Simulation summary

tetragonal double perovskite Sr$_2$GaSbO$_6$ was studied in r2SCAN, where its density equals 6.28 g/cm³, its energy above competing phases equals -12 meV/atom and its cohesive energy equals 5.04 eV/atom. Experiment gives Sr2GaSbO6 (I4/m) a density of 6.22 g/cm³ (tetragonal).
Within r²SCANh, Zn2GeO4 in R-3 is found to have a net moment of 0.0 μB/atom.
Within r2SCAN, the (001) surface of monoclinic ScTi$_2$N$_2$ in C2/m is found to have a work function of 3.0 eV.
An interstitial C atom in orthorhombic MgSiAsP in I2$_1$2$_1$2$_1$ was studied in the study of a defect (r²SCAN, against HSE06's band edges), where its defect's formation energy in mid-gap, under the growth that favours it equals 3.73 eV and its interstitial's formation energy in mid-gap, from its element equals 3.41 eV.